Calculated properties

A B vacancy (V_{B}) in YMoB4 (No. 55) (4h site at (0.21, 0.81, 0.5)) was studied in DFT-HSE06, where its ε(+/0) − E_v equals 0.21 eV and its E_c − ε(+/0) equals 0.31 eV.

RbZn2(HPO4)(PO4) (No. 2) (at a temperature of 300 K) was studied in DFT-r2SCAN, where its median phonon mean free path for heat conduction equals 12 nm and its median τ of heat-carrying phonons equals 5.7 ps.

A random alloy of Bi1.267As0.733Te3 (R-3m) was studied in DFT-HSE06, where its calculated bandgap bowing coefficient b equals 0.18 eV.

Within DFT-r2SCAN, AgAuZn5 (No. 74) is found to have an electric field gradient asymmetry η at the silver nucleus of 0.46, an EFG tensor eigenvalue V_zz for Au of 5.96 ×10²¹ V/m², an electric field gradient asymmetry η at the gold nucleus of 0.64, an abs(C_Q) for Au of 78.9 MHz and a highest zero-field quadrupole resonance frequency of the Au nuclei of 42.0 MHz.

Within r²SCAN+rVV10, BaSrIr (No. 11) is found to have a Drude plasma energy ħΩ_p of 1.75 eV, an RMS Fermi velocity of 2.71 ×10⁵ m/s, a product of electrical resistivity ρ and carrier mean free path λ of 48.1 ×10⁻¹⁶ Ω m², an ω_p,min of 1.51 eV, a maximum plasma energy ħω_p of 1.98 eV and a product of bulk resistivity and mean free path (ρ_0λ) along the optimal axis of 39.6 ×10⁻¹⁶ Ω m².

Within HSE06 + spin-orbit coupling, Sr3Mg2Cu2Sb4 (No. 164) is found to have an intrinsic Seebeck coefficient along the c axis at 300 K of 65 μV K⁻¹.

SiAs4Te7 (P-3m1) was studied in r²SCAN + spin-orbit coupling (remark: The undoped crystal's own electrons and holes change the coefficient by 10 μV/K or more up to 10¹⁹ per cm³ at 300 K, up to 10²⁰ at 600 K and up to 10²⁰ at 900 K, and the second set's often at heavier doping and lower temperature too. Those values, of which some even have their sign reversed, hang on the gap, and on giving electrons and holes the same relaxation time. r2SCAN usually makes a gap too narrow. HSE06 gives these bands a gap of 0.17 eV), where its Seebeck coefficient S_a of the undoped material at 300 K equals 41 μV K⁻¹, its Seebeck coefficient S_a of the undoped material at 600 K equals -29 μV K⁻¹, its Seebeck coefficient S_a of the undoped material at 900 K equals -58 μV K⁻¹ and its intrinsic Seebeck coefficient along the c axis at 300 K equals 291 μV K⁻¹.

Within r²SCAN+rVV10, Pnma GeSe(100) on Pnma MgB4(100) is found to have an interface dipole potential step ΔV of 0.54 eV.